With r2SCAN+rVV10, we obtain for Th4Si3Bi (R-3m) a compression modulus of 89 GPa.